Calculated properties

Crystal  Space group  Theory  Remark  Total magnetic moment per atom [μB per atom]
rhombohedral CsSc₃O₅  R32, no. 155  r²SCAN  -  0.00
Cd4ZnBe3S8  P1  r2SCAN+rVV10  -  0.00
Nb3WSe8  P63/mmc  vdW-DF-cx  -  0.00
orthorhombic CaMgHf₂O₆  Pmc2₁, no. 26  r²SCAN  -  0.00
Na3Ru4O12  R-3  r²SCAN  -  0.00
monoclinic Ga₈AsBr₈Cl₇  C2, no. 5  rev-vdW-DF2  -  0.00
orthorhombic HgCd₂Te₂Se  Cmc2₁, no. 36  r2SCAN+rVV10  -  0.00
BeWO4N4  Cm  r2SCAN+rVV10  -  0.00
orthorhombic BiAuO₃  Pnma, no. 62  HSE06+D3  -  0.00
BaPbSeBrF  P4/nmm  optB86b-vdW  -  0.00
orthorhombic LaCu₅Sn  Pnma, no. 62  r²SCAN  -  0.00
La3Ir2O  C2/c  r²SCAN  -  0.00
Sc4Zr2C5  C2/m  r²SCAN  -  0.00
tetragonal Rb₂PdSi₅S₁₂  P4/nbm, no. 125  r²SCAN  -  0.00
hexagonal Ta₂C  P6₃mc, no. 186  PBEsol  -  0.00
K3IrO5  P1  r²SCAN  -  0.00
Mn2Cr5SbO12  P-3m1  r²SCAN  -  0.00
rhombohedral Fe₂Sc₃Ga₂O₁₀  R3̄m, no. 166  r²SCAN  the magnetic order is undecided  0.00
trigonal NaTaTeO₆  P312, no. 149  HSE06  -  0.00
CoNi3H4  Pm-3m  r²SCAN  -  0.00
Mg2HfTiN4  P2/m  r2SCAN+rVV10  -  0.00
monoclinic ZnMnAs₂O₇  P2₁/c, no. 14  r2SCAN+U  -  0.00
ZnWN2  P63mc  r2SCANh  -  0.00
hexagonal KTi₆Bi₄Sb₄  P6/mmm, no. 191  r2SCAN+rVV10  -  0.00
rhombohedral Si₅O(AsO₄)₆  R3̄, no. 148  r2SCAN+rVV10  -  0.00
monoclinic K₄Sc₂S₅  P2₁/c, no. 14  r2SCAN+rVV10  -  0.00
tetragonal Ni₄Pt₂In₂N  P4/mmm, no. 123  r²SCAN  -  0.00
tetragonal Pt₂Be₂Zn  P4/mbm, no. 127  revTPSS  -  0.00
rhombohedral Cu₇Hf₁₆N₁₆Se₁₂  R3m, no. 160  r²SCAN  -  0.00
monoclinic Rb₅Ti₈O₁₈  Pm, no. 6  r²SCAN  the magnetic order is undecided  0.01
trigonal Sr₁₈Zn₃₄Al₃P₃₅  P3m1, no. 156  LAK  -  0.00
cubic BaZrO3  Pm-3m  r²SCAN  -  0.00